hydroxylated wurtzite-phase ZnO(10-10) carrying 3.0 terminal and 3.0 bridging OH with 3.0 co-adsorbed H2O per nm², N atom (in C8H25HfN4; bonded to H, 2 C and Hf; donating an H bond to O) of reacted Hf(NMe2)4 (turned into C8H25HfN4 (with H from the slab, on O)), surface coverage 0.75 nm⁻²
functional: PBEsol ΔSCF on r2SCAN+rVV10 geometries
remark: its lab check passed, but had no case like this; other products may be lower
E_B(N 1s) (adsorbate-free surface E_vac = 0, calibrated to one experimental line): 404.08 eV

La on Si's site with added H near the interface of nitrided SiO2 on the polar faces of 4H-SiC, 2.9 Å from interface 1 into the 4H-SiC, Si-face (0001) 4H-SiC in contact with nitrided SiO2
functional: r²SCAN
remark: one site in one model; not checked against measurements
energy to release H into an interstitial site 4.9 Å into 4H-SiC, Fermi level at the 4H-SiC valence-band maximum: 1.08 eV
binding energy (bound if positive) versus interstitial H at a depth of 4.9 Å in 4H-SiC, Fermi energy at mid-gap of 4H-SiC: 1.49 eV
H trapping energy relative to the H interstitial 4.9 Å into 4H-SiC (positive = bound), E_F = E_C of 4H-SiC: -0.22 eV

densified a-SiO2, reaction Si-O + HCl → Si-Cl + H-O of one molecule with one Si-O bond, breaking one 1.64 Å bond, chosen for its low saddle-point energy, between an attacked Si with 4 O ligands and a leaving O linking 2 Si at an angle of 133°
functional: r2SCAN+rVV10
remark: the glass is a bond-switching model
ZPE(pre-reaction complex) − ZPE(free molecule) − ZPE(empty glass): 0.06 eV
zero-point contribution to the energy of reaction (referenced to the isolated molecule and pristine glass): 0.15 eV

amorphous oxide of In and Ga in the atomic ratio 1:2, O atom (bonded to 1 In and 3 Ga; 3.97 Å from the defect) at interstitial H (charge +1; as a hydroxyl; nearest metals Ga at 2.3 Å, Ga at 2.4 Å, In at 2.5 Å, Ga at 3.0 Å and In at 3.0 Å)
functional: HSE06 on r2SCAN geometries
remark: such values missed their lab check; a learned potential made the glass
nuclear quadrupole coupling constant C_Q of ¹⁷O: -1.42 MHz

amorphous In-Ga-Zn oxide (In:Ga:Zn = 2:3:1), O atom (bonded to 2 In, 1 Ga and 1 Zn; 3.43 Å from the defect) at an O vacancy holding two H (charge +2; as one H on metal and a hydroxyl; the missing O was bonded to 2 In and 1 Ga; nearest metals Ga at 1.8 Å, In at 2.1 Å, In at 2.5 Å, Ga at 2.9 Å and Zn at 3.1 Å)
functional: r²SCAN
remark: such values missed their lab check; a learned potential made the glass
nuclear quadrupole coupling constant C_Q of ¹⁷O: 2.16 MHz
quadrupole asymmetry parameter η: 0.38

β-Ga2O3 in C2/m, C on O's site next to Sn on Ga's site, charge 0, spin 1/2, on the Ga site with 6 O at a mean 2.00 Å and the O site with 3 Ga at a mean 1.87 Å, about Cs symmetry, nucleus: O with 3 Ga at 1.86 to 1.95 Å, 2.99 Å from the atom with the most spin, mean of 2 alike
functional: HSE06
remark: this charge is never the stable one
Fermi contact hyperfine coupling a_iso of ¹⁷O: -6.22 MHz
A_dip(¹⁷O) (A∥ = A_iso + 2A_dip): -2.41 MHz
¹⁷O quadrupole coupling constant: 4.98 MHz
η: 0.24
Voronoi spin population of the atom: 0.013 electrons
integrated s spin density inside the atomic PAW sphere: 0.001 electrons

polar Pca2₁ Hf0.75Zr0.25O2 containing Mg on 6.25% of cation sites together with compensating O-site vacancies on 3.12% of O sites, stress-free, one Hf23Zr7Mg2O62 SQS, monodomain, 1 = long axis, 3 = polarization direction with fluorite as the nonpolar reference
functional: r2SCAN+rVV10
remark: not checked against measurements
piezoelectric modulus d33: -1.2 pm/V
piezoelectric modulus d31: -0.9 pm/V
piezoelectric modulus d32: -2.1 pm/V
piezoelectric modulus d15: 0.0 pm/V
piezoelectric modulus d24: 8.3 pm/V
clamped-film piezoelectric coefficient d33,f along c: -2.11 pm/V

wurtzite gallium mononitride, complex formed by a substitutional Mn impurity at the Ga site and a F interstitial, charge -1, spin 2, about Cs symmetry, nucleus: N with 1 Mn at 1.95 Å and 3 Ga at 1.95 to 1.96 Å, 1.95 Å from the atom with the most spin
functional: HSE06
¹⁴N principal hyperfine coupling constant (smallest in magnitude): -2.54 MHz
¹⁴N HFC principal value A_ii (second largest in magnitude): -2.70 MHz
A(¹⁴N) principal value (largest in magnitude): -4.82 MHz
core-polarization contribution to the ¹⁴N isotropic hyperfine coupling constant: 0.41 MHz

amorphous oxide of Ga and Zn in the atomic ratio 2:1, O atom (bonded to 2 Ga and 1 Zn at 1.80 to 1.97 Å), sample 7, generated by quenching, no defect introduced
functional: r2SCAN with semicore states
remark: such values missed their lab check; a learned potential made the glass
nuclear quadrupole coupling constant C_Q of ¹⁷O: 4.97 MHz

reaction Rh(CH2CHCH2)(CO)2* → Rh(CH2CCH2)(CO)2* + H* on Si-terminated MnP-type RhSi(011) (axes b < a < c) precovered with 7.6 I per nm², supercell area of 1.58 nm²
functional: r2SCAN+rVV10//rev-vdW-DF2
remark: the same calculation in rev-vdW-DF2 missed its lab check on clean surfaces' barriers; an adsorbed state may be short-lived
intrinsic activation energy of the surface step, from the adsorbed reactant: 3.17 eV

SiHBr3 adsorbed on the Si-terminated Mo5Si3(110) surface
functional: RPBE//rev-vdW-DF2
remark: the same calculation in rev-vdW-DF2 missed its lab check
energy of adsorption (negative = exothermic): 0.35 eV
energy of formation from HBr(g), SiH4(g) and H2(g): -1.70 eV

monoclinic hafnium dioxide in P2_1/c, substitutional Au impurity at the Hf site, q = -3, off-site relaxation to a geometry resembling Au_i + neighboring vacancy
functional: PBEsol
Au–O distance (5th nearest O among the neighbors of Au and of its original site): 3.10 Å
stretching constant k(Au–O) for the 5th nearest O among atoms neighboring Au or its starting site: 0.2 eV/Å²
Au–O distance (6th nearest O among the neighbors of Au and of its original site): 3.22 Å
stretching constant k(Au–O) for the 6th nearest O among atoms neighboring Au or its starting site: -0.3 eV/Å²
Au–O distance (7th nearest O among the neighbors of Au and of its original site): 3.52 Å
stretching constant k(Au–O) for the 7th nearest O among atoms neighboring Au or its starting site: -0.2 eV/Å²

reactant complex of the gas-phase ligand exchange Rh(Me-amd)(CO)2 + SiH2Cl2 → RhCl(CO)2 + SiH2ClN(C(CH3)(NCH3))(CH3), singlet; Me-amd: N,N'-dimethylacetamidinate
functional: PW6B95-D3(BJ)//ωB97X-D3(BJ)
remark: not checked against measurements
H_rel (298 K, separated reactants as zero): -27.9 kJ/mol

reaction Al(N(CH3)2)3* → Al(N(CH3)2)2* + N(CH3)2* on Al-terminated RuAl(100) precovered with 2.5 (Cp) per nm², supercell area of 1.61 nm²
functional: r2SCAN+rVV10//rev-vdW-DF2
remark: the same calculation in rev-vdW-DF2 missed its lab check on clean surfaces' barriers
intrinsic activation energy of the surface step, from the adsorbed reactant: 1.03 eV

gaseous ScPhCl2, name: dichloro(phenyl)scandium
functional: binary-encounter-Bethe (BEB) theory on G0W0 levels//ωB97X-D3(BJ)
remark: not checked against measurements
total EI cross section (70 eV): 24.2 Å²
total EI cross section (100 eV): 23.3 Å²
total EI cross section (200 eV): 18.2 Å²
total EI cross section (500 eV): 10.5 Å²
total EI cross section (1000 eV): 6.37 Å²

the reaction Ru(PhEt)(chd)* → Ru(chd)* + PhEt* on Ru(0001) precovered with 7.5 O per nm², 1.59 nm² cell, PhEt: ethylbenzene, chd: 1,3-cyclohexadiene
functional: harmonic transition-state theory on optB88-vdW//rev-vdW-DF2
remark: the same calculation in rev-vdW-DF2 missed its lab check on clean surfaces' barriers; any barrier to entering the layer is left out; may be too fast, as any rise to the separated fragments isn't counted
log10 of the reactive sticking probability at 300 °C, assuming no blocking by the layer: -2.3